- Co₄Al₃Ge (Pmmm), uniaxial strain ε = -1% along [001]: WC mean atomic volume 11.3 Å^3/atom